DFT results

PBEsol ΔSCF on r2SCAN+rVV10 geometries run on amorphous SiO2 with 4.1 OH groups/nm², N atom (in a molecule with no bond to the surface; bonded to 2 C and Ta; one of 4 alike) of intact adsorbed Ta(NMe2)5, adsorbed at an areal density of 0.69/nm² (remark: not checked against measurements; one small patch, and a learned potential made the glass; the surface is metastable, as it has a lower form; at best metastable, as a reacted form is lower) finished: core-level N 1s binding-energy shift (relative to N bonded to 2 C and Ta in gaseous Ta(NMe2)5, 1.45, 1.45 and 2.04 Å from its heavy neighbours) = -0.10 eV